According to PBEsol, Ag₃Pt (space group Pm3̄m) (+2% uniaxial strain along [111]) (remark: without LO-TO splitting) has a top optical phonon of 188 cm-1.

At the r2SCAN level, MgCuZn2 (space group I4/mmm) (remark: without LO-TO splitting) shows a top optical phonon of 302 cm-1.

At the r2SCAN level, BCuTi (space group Cmcm) (-2.25% biaxial strain in the (001) plane) (remark: without LO-TO splitting) shows a top optical phonon of 835 cm-1.

At the r2SCAN level, LuS₂Tl (space group R3̄m) (remark: without LO-TO splitting) shows a top optical phonon of 284 cm-1.

According to PBEsol, RbKAgAs (space group P21/m) (remark: without LO-TO splitting) has a top optical phonon of 226 cm-1.

According to PBEsol, Cu₂InRh (space group P4/mmm) (+2.4% uniaxial strain along [001]) (remark: without LO-TO splitting) has a top optical phonon of 232 cm-1.

At the HSE06 level, CdIrSr₂ (space group Cm) (+1.5% biaxial strain in the (001) plane) (remark: without LO-TO splitting) shows a top optical phonon of 160 cm-1.

According to PBEsol, CuIn₄Ni (space group P4/mmm) (on the lattice of NiAgIn4) (remark: without LO-TO splitting) has a top optical phonon of 167 cm-1.

According to PBEsol, Ga₃GdO₆ (space group R3) (+2.4% uniaxial strain along [0001], other dimensions held) (remark: without LO-TO splitting) has a top optical phonon of 643 cm-1.

At the PBEsol level, Pt5Al3 (space group Cmmm) (remark: without LO-TO splitting) shows a top optical phonon of 370 cm-1.

At the PBEsol level, Pb₂Rh (space group I4/mcm) (on the lattice of RhSn2) (remark: without LO-TO splitting) shows a top optical phonon of 234 cm-1.

According to r2SCAN, Al₂N₃Sc (space group P3m1) (remark: without LO-TO splitting) has a top optical phonon of 790 cm-1.